Calculated properties

A Zr atom (in ClZr; bonded to Cl, and to 3 O of the surface) of the adsorbed product of the step O-H* + (O)2ZrCl2* → (O)3ZrCl* + HCl (earlier: ZrCl4 binds at O-H and loses Cl as HCl, then the grafted group loses Cl as HCl to another O-H) on hydroxylated α-Al2O3(0001), with 15.3 bridging OH per nm² (coverage 0.73 per nm²) was studied in r2SCAN+rVV10 (remark: the product may have lower forms), where its internuclear distance of the zirconium-chlorine bond equals 2.43 angstrom, its minimum adsorbate–substrate bond length d(Zr–O) equals 1.91 angstrom, its Zr-O bond length to surface (max) equals 1.93 angstrom and its height relative to the topmost heavy atom of the surface before adsorption equals 0.9 angstrom.